Calculations on Na2CdI4 (Cmmm) with TASK (remark: doubtful) yield an orientationally averaged effective hole mass (harmonic average) of 1.179 m₀.

Calculations on orthorhombic SnGe$_2$SiO$_8$ (Immm) with GGA-PBEsol yield an orientationally averaged effective hole mass (harmonic average) of 1.326 m₀, a modulus of rigidity (Hill average) of 116.8 GPa, a polycrystalline Young's modulus (Hill) of 298.1 GPa, an isotropic Poisson ratio (VRH) of 0.276 and a longitudinal wave speed c$_L$ in a polycrystal of 7.950 km/s.

With rVV10, we obtain for LiC2N3 (Cmcm) (remark: without LO-TO splitting) a highest optical phonon frequency at Γ of 2281 1/cm.

Calculations on hexagonal Rb$_2$Ag$_2$SeTe (P$\bar{6}$m2) (-3% isotropic strain within the (10$\bar{1}$0) plane) with r²SCAN yield a computed band gap E$_g$ of 0.19 eV.

With optB86b-vdW, we obtain for Cu2HgPbS4 (I-42m) (+2% biaxial strain in the (001) plane) a V/N of 22.6 Å³ per atom.

With HSE, we obtain for CdBe3S4 (R3m) (at 0.5 GPa) a computed minimum direct band gap of 3.063 eV.

Calculations on trigonal ScAl$_2$F$_9$ (P$\bar{3}$m1) with AM05 yield an ε$_∞$ (isotropic average) of 2.031, an orientationally averaged refractive index in the long-wavelength limit of 1.425 and a birefringence n$_∥$ − n$_⊥$ relative to the optic axis of 0.006.

With GGA-PBEsol, we obtain for monoclinic CsTlIn$_2$I$_4$ (P2/m) (+1% [010] uniaxial strain, lateral dimensions fixed) (remark: without LO-TO splitting) a highest optical phonon frequency at Γ of 82 1/cm.

With GGA-PBEsol, we obtain for tetragonal ZrAuGa$_2$ (P4/mmm) a Θ$_D$ (elastic) of 299.0 K.

Calculations on monoclinic FePtNi$_{10}$ (C2/m) ([010] axis strained uniaxially by -2.4%) with PBEsol+DMFT yield a maximum long-time d-shell magnetic moment in the paramagnetic phase of 2.765 μB and a largest instantaneous d-shell magnetic moment of 2.929 μB.

Calculations on tetragonal MnFe$_2$Pt (I4/mmm) with GGA-PBEsol (remark: not the ground state) yield a formation energy from the elements of 0.02 eV per atom.

Calculations on Ta2NbIr (Ama2) with GGA-PBEsol yield a ρ(300 K) of 29.3 uOhm cm.

Calculations on cubic SrThF$_6$ (Fm$\bar{3}$m) with GGA-PBEsol yield a wavenumber of the lowest-lying optical phonon at the Brillouin zone centre (negative if imaginary) of 31.53 1/cm, an ε$_∞$ (isotropic average) of 1.873, an orientationally averaged refractive index in the long-wavelength limit of 1.369 and a birefringence n$_∥$ − n$_⊥$ relative to the optic axis of 0.000.

Calculations on tetragonal Li$_2$TlGaSe$_4$ (I$\bar{4}$) with GGA-PBEsol yield a V/N of 24.9 Å³ per atom.

With r²SCAN, we obtain for ScO2 (P-1) (+1% uniaxial strain along [001]) (remark: without LO-TO splitting) a highest optical phonon frequency at Γ of 1067 1/cm.

With GGA-PBEsol, we obtain for tetragonal Cu$_2$FeI$_4$ (I$\bar{4}$2m) a magnetic moment per atom of 0.00 μB per atom.

Calculations on trigonal Ba$_3$SSe$_2$ (P$\bar{3}$m1) with HSE yield a V/N of 35.3 Å³ per atom.

With HSE06+BSE, we obtain for monoclinic CsRbLi$_2$BrCl$_3$ (Cm) an E$_b$ (lowest direct exciton) of 0.998 eV, an optical gap (lowest bright exciton) of 4.752 eV and a refractive index at 589 nm including excitonic effects of 1.722.

Calculations on tetragonal Sc$_3$CoIn$_2$ (P4/mmm) with MACE-MPA-0 (machine-learned potential) yield a wavenumber of the lowest-lying optical phonon at the Brillouin zone centre (negative if imaginary) of 64.91 1/cm.

With r²SCAN, we obtain for tetragonal HfAl$_2$Mn$_3$ (P4/mmm) a density of states N(E) averaged over approximately E$_F$ ± 0.2 eV of 0.620 states/eV per atom, a spin polarization around the Fermi energy of -31.94 % and a highest spin magnetic moment among all atomic sites of 3.466 μB.

Calculations on tetragonal RbAgGe$_2$ (P4/mmm) with GGA-PBEsol yield a V/N of 47.1 Å³ per atom.

Calculations on CdO (Fm-3m) with MS-B86bl yield a density of states N(E) averaged over approximately E$_F$ ± 0.2 eV of 0.236 states/eV per atom and an average electron speed at the Fermi level of 2.200 10⁵ m/s.

With evGW@r²SCAN, we obtain for monoclinic ScHOSe (P2$_1$/m) (same cell size and shape as YHOSe) a computed minimum direct band gap of 4.548 eV.

With HSE, we obtain for orthorhombic Au$_3$Cu$_5$ (Cmmm) a V/N of 14.2 Å³ per atom.